[GGA-PBEsol] Ge2AlTaO6 in P4/mmm: theoretical density = 6.529 g/cc, average nearest-neighbor distance ⟨dNN⟩ = 2.011 angstrom, unit cell dimension a = 3.861 angstrom, c-axis length = 7.661 angstrom, Ge-site bond length averaged over the 4 nearest neighbours = 2.462 angstrom
[GGA-PBEsol] orthorhombic ZrP2S6 in Fdd2, biaxially strained by +2.4% in the (100) plane: unit cell dimension a = 7.666 angstrom, unit-cell parameter b = 11.80 angstrom, c-axis length = 22.36 angstrom, theoretical density = 2.268 g/cc, average nearest-neighbor distance ⟨dNN⟩ = 2.087 angstrom, shortest center-to-vertex distance in the Zr coordination polyhedron = 2.554 angstrom
[EAM (force field)] orthorhombic Co4Pd in Immm: average volume per atom = 12.0 Å³ per atom
[PET-OMat-S (machine-learned potential)] rhombohedral W3Nb3Co7 in R3m (remark: without LO-TO splitting): maximum zone-center phonon frequency (no LO-TO splitting) = 350 cm⁻¹